First-principles data

compound & symmetry & system & method & remark & result \\
\hline
cubic CsRbCdNiF6 & F-43m & AFM, alternating (111) planes & DFT-HSE06 & - & largest atomic spin magnetic moment 1.803 μ_B \\
monoclinic HfPt2Se6 & C2/m & constrained to the TiPt2Se6 lattice & rSCAN & - & theoretical bandgap energy 0.19 eV \\
cubic ZrOsCoGa & F-43m & - & DFT-PBEsol & - & lowest zone-center optical phonon frequency (negative if imaginary) 180.2 1/cm \\
tetragonal RuIrNi2Cu8 & I4/mmm & - & optB88-vdW & doubtful: it includes the strain energy of another functional's geometry & formation energy 0.12 eV/atom \\
cubic Ti7GaN2 & Fm-3m & - & DFT-PBEsol & - & ν (Hill average) 0.304; speed of sound (longitudinal, polycrystalline) 7.329 km s⁻¹; vt (polycrystal) 3.886 km s⁻¹; Debye temperature ΘD from the average sound velocity 539.7 K \\
SbP & C2/m & at 0.5 GPa & DFT-HSE06 & - & DOS near EF (about ±0.2 eV) 0.168 states/eV per atom; average band velocity magnitude at EF 14.16 10⁵ m/s \\
AlCu11 & C2/m & - & DFT-PBEsol & - & lowest zone-center optical phonon frequency (negative if imaginary) 112.8 1/cm \\
AuBiS & P1 & - & DFT-PBEsol & - & lowest zone-center optical phonon frequency (negative if imaginary) 15.29 1/cm \\
monoclinic Ca4Ni4Al & C2/m & - & r2SCAN+rVV10 & - & average volume per atom 20.1 Å³ per atom \\
BaSr3O8 & Fmmm & -2% uniaxial strain along [001] & DFT-r2SCAN & - & average volume per atom 15.7 Å³ per atom \\
tetragonal Ca4BiSe2Cl & I4/mmm & - & DFT-r2SCAN & - & formation energy -1.95 eV/atom \\
C26H8I2F14N2O4 & P-1 & - & optB88-vdW & doubtful: it includes the strain energy of another functional's geometry & formation energy -0.69 eV/atom \\
SO2 & Aea2 & -0.8% uniaxial strain along [100] & rev-vdW-DF2 & - & median optical transition energy E_med 8.478 eV; E(ε) − E(0) 0.135 meV/atom; uniaxial stress (tension positive) -0.119 GPa \\
rhombohedral BiInSe3 & R3m & - & r2SCAN+D4 & - & hole conductivity effective mass (directional harmonic mean) 0.553 m_0 \\
monoclinic Na2ScBiSe2S2 & P2/m & - & v2-sregTM & - & strong-absorption onset (α = 10 μm⁻¹) 2.474 eV; reflectivity at 589 nm 29.86 %; real refractive index (589 nm) 3.410; 589 nm extinction coefficient 0.011; real refractive index (193 nm) 1.051; 193 nm extinction coefficient 1.506 \\
tetragonal YAu4Ag2 & I4/mmm & - & DFT-PBEsol & - & average volume per atom 18.9 Å³ per atom \\